Calculated properties

Mg2Ge3O8 (C2/m, #12) | PBEsol | formation energy -2.1 eV/atom
FeB-type TiSi (Pnma, #62) | PBEsol | formation energy -0.8 eV/atom; vs measured: formation enthalpy = -39.2 kcal/mol, or -0.85 eV/atom (298 K)
GeSiCSn (R3m, #160) | SevenNet-0 (machine-learned potential) | formation energy 0.4 eV/atom
ordered Al0.5In0.25Ga0.25Se (I222, #23) | r²SCAN | formation energy -0.5 eV/atom
SnSiGe2 (R3m) | optB86b-vdW (remark: doubtful: it includes the strain energy of another functional's geometry) | formation energy 0.1 eV/atom
Sn3SiGe2C6 (Cm, #8) | r²SCAN (remark: doubtful: it includes the strain energy of another functional's geometry) | formation energy 0.5 eV/atom
Ca4SeO3 (Pm-3m, #221) | PBEsol | formation energy -2.4 eV/atom
NiPdSi2 (Pmn21, #31) | PBE (remark: doubtful: it includes the strain energy of another functional's geometry) | formation energy -0.5 eV/atom
GaAl2LaO6 (R3, #146) | PBE (remark: doubtful: it includes the strain energy of another functional's geometry) | formation energy -2.6 eV/atom
WMoSe2Te2 (Pm), sheet, 1 layer | PBE+D3(BJ) | formation energy -0.3 eV/atom
Cd2HgZn5S8 (Pm) | LDA | formation energy -0.7 eV/atom
B2PN (Cm, #8) | PBEsol | formation energy -0.5 eV/atom